At the HISS level, the (311) L12 ScRh3 surface (5.8 Å slab) shows an electronic DOS in a window of about ±0.2 eV centered on the Fermi energy of 0.522 states/eV per atom. At the r2SCAN+D3(BJ)+SOC level, BaPt2Ga2 [P4/nmm] shows an electronic DOS in a window of about ±0.2 eV centered on the Fermi energy of 0.558 states/eV per atom. According to HSE06 hybrid DFT, the (100) CoAgAl2 surface [I-4m2] (9.1 Å slab) (remark: doubtful) has an electronic DOS in a window of about ±0.2 eV centered on the Fermi energy of 0.386 states/eV per atom. According to HSEsol, a slab cut parallel to the (110) plane of PtPdCu2 (t ≈ 8 Å, outermost Cu atoms replaced with Mg) has an electronic DOS in a window of about ±0.2 eV centered on the Fermi energy of 0.242 states/eV per atom. According to rev-vdW-DF2, Ti2TaMn [P4/mmm] has an electronic DOS in a window of about ±0.2 eV centered on the Fermi energy of 0.986 states/eV per atom and an avg. Fermi velocity vF of 3.208 10⁵ m/s. According to r2SCAN meta-GGA, the (111) L12 NbRh3 surface (11.1 Å slab) has an electronic DOS in a window of about ±0.2 eV centered on the Fermi energy of 0.846 states/eV per atom. According to r2SCAN meta-GGA, a (10-11) film of BaFe2H6 (about 9 Å thick (on the ordered crystal's own axes)) has an electronic DOS in a window of about ±0.2 eV centered on the Fermi energy of 0.127 states/eV per atom, a near-EF spin polarization of -1.82 % and a largest atomic spin magnetic moment of 2.654 μB. At the GAM level, CaRuAsF [P4/nmm] shows an electronic DOS in a window of about ±0.2 eV centered on the Fermi energy of 0.236 states/eV per atom. According to N12, the (101) Hf5VRu4 surface [P4/mmm] (12.6 Å slab) (remark: not the ground state; doubtful) has an electronic DOS in a window of about ±0.2 eV centered on the Fermi energy of 0.672 states/eV per atom. According to vdW-DF2, TaRh2Ga [P4/mmm] has an electronic DOS in a window of about ±0.2 eV centered on the Fermi energy of 0.487 states/eV per atom and an avg. Fermi velocity vF of 5.977 10⁵ m/s. At the r2SCAN+SOC level, the (100) AuCu5 surface [Cmmm] (9.2 Å slab) (remark: doubtful: the k-mesh, or the interpolation on it, may be too coarse) shows an electronic DOS in a window of about ±0.2 eV centered on the Fermi energy of 0.403 states/eV per atom. According to r2SCAN meta-GGA, the (010) NbRh surface [P21/m] (9.1 Å slab) has an electronic DOS in a window of about ±0.2 eV centered on the Fermi energy of 1.018 states/eV per atom.